Computed values

formula & symmetry & theory & volume magnetization μ_0M [T] & DOS spin polarization at E_F [%] & measured \\
\hline
Ni3Pt & P6_3/mmc, #194 & r²SCAN & 0.69 & -69 & Ni0.75Pt0.25 (alloy): saturation moment per atom = 0.44 μB \\